First-principles data

1. Ag2Pd2Sc [C2/m]: GGA-PBEsol volume 16.3 Å³/atom
2. O4SnZn2 [I-42m]: HSE06 volume 14.6 Å³/atom